DFT results

## trigonal AgGaAl (space group P3m1)
r²SCAN results
formation energy: 0.01 eV per atom